Calculations on MgHgO₂ (space group R3̄m) with HSE yield a calculated least direct gap of 3.67 eV and a calculated band gap with spin-orbit coupling of 3.08 eV.
With r2SCAN+U+rVV10, we obtain for népouite (Ni₃Si₂O₅(OH)₄) (space group P31m) a barrier to sliding of 2.50 meV/Å² and a barrier to sliding, at the harder gap if there are two of 2.50 meV/Å².
With HSE, we obtain for La2Mn6Rh7RuO24 (space group R-3) a calculated band gap of 2.1 eV.
With r²SCAN, we obtain for the (110) surface of Cd8Al8Sb8Te7Se (space group P1) a surface energy of 0.5 J/m².
With r²SCAN, we obtain for the (0 0 1) surface plane of K2NiF4-type Ca₂SiO₄ (space group I4/mmm) a semilocal ionisation energy of 4.08 eV and a semilocal electron affinity of -0.85 eV.
Calculations on Fe3SnSi (space group R-3m) with r²SCAN yield a shear modulus of 73 GPa and a Young's modulus of 182 GPa.
Calculations on the (100) surface of K2Pb2Te3 (space group Pnma) with r2SCAN+rVV10 yield a surface energy of 0.4 J/m².
With r²SCAN, we obtain for Ba₄SrSn₅O₁₅ (space group P4/mmm) a density of 7.00 g/cm³, an energy above competing phases of 7 meV/atom and a cohesive energy of 5.21 eV/atom.
Calculations on P-AuBr with DD-r2SCANH with spin-orbit coupling yield a calculated band gap of 2.9 eV.
With r²SCAN, we obtain for BaCu₂Ge (space group Pmmn) a bulk modulus of 58 GPa.
With r2SCAN+rVV10, we obtain for Hf₂Te₃ (space group R3̄) (remark: with most of the surface rearranged) an elongation of the equilibrium shape of 1.05, a flatness of the equilibrium shape of 1, a share of the equilibrium shape on its main form of face of 34 %, a mean surface energy of the equilibrium shape of 0.741 J/m², a formation energy of a 5 nm particle of -0.744 eV per atom and a sphericity of the equilibrium shape of 0.93.
Calculations on Sc₇V₉O₂₄ (space group P1) with r2SCAN+U yield a density of 4.35 g/cm³ and an energy above competing phases of 13 meV/atom.